tetragonal RhNiTi<sub>2</sub> in P4/mmm | r²SCAN (remark: doubtful: it includes the strain energy of another functional's geometry) | enthalpy of formation: -0.57 eV atom⁻¹
hexagonal Li<sub>3</sub>As in P6<sub>3</sub>/mmc | B3LYP | calculated bandgap energy: 1.88 eV
tetragonal LaAgSb<sub>2</sub> in P4/nmm | GGA-PBEsol (remark: doubtful) | electronic density of states near the Fermi level (within about 0.2 eV): 0.268 states/eV per atom
rhombohedral GeSi<sub>3</sub> in R3m | PET-OMAD-S (machine-learned potential) | modulus of rigidity (Hill average): 48.00 GPa | Young's modulus (Voigt–Reuss–Hill average): 120.5 GPa | stiffness matrix element C11: 153.6 GPa | stiffness matrix element C12: 50.87 GPa | stiffness matrix element C13: 42.05 GPa | stiffness matrix element C33: 162.6 GPa
tetragonal Al<sub>2</sub>BN<sub>3</sub> in I-4m2 | HSE06@PBE | calculated minimum direct energy gap: 4.635 eV
fluorite CdF<sub>2</sub> in Fm-3m, +1.6% biaxial strain in the (001) plane, other dimensions held | GGA-PBEsol | mean nearest-neighbour (NN) spacing: 2.360 Å | minimum first-shell distance around Cd: 2.360 Å | longest Cd–X distance (X = first-shell neighbor): 2.360 Å
K2PtBr4 in P4/mmm, -2% biaxial strain in the (001) plane | r²SCAN | ε<sub>zz</sub> (z normal to the (001) plane): 1.306 %
cubic perovskite KCaF<sub>3</sub> | r²SCAN (remark: doubtful) | directionally averaged hole effective mass (harmonic mean): 3.720 m0